We ran DD-PBE0 on HSE06 geometries on the Sc$_\text{Ga}$-Fe$_\text{Ga}$ complex in wurtzite gallium nitride (charge +1, spin 2, about C1 symmetry, nucleus: Ga with 4 N at 1.93 to 2.01 Å, 3.15 Å from the atom with the most spin) (remark: the isotropic part lacks core polarization) and found that its A$_{iso}$(⁶⁹Ga) is 19.0 MHz and its ⁶⁹Ga anisotropic hyperfine parameter b (A∥ = a + 2b) is -0.06 MHz.